formula & symmetry & case & method & maximum site-projected spin moment [Bohr magnetons] & lab value \\
\hline
Mn2N & P-31m & spins 120° order & AM05 & 1.540 & Mn2N (orthorhombic, Pbcn): ordered moment 1.6 μB (for Mn, 120 K) \\
CaCoS2O8 & C2/m & +1% uniaxial strain along [100] & BEEF-vdW & 2.666 & - \\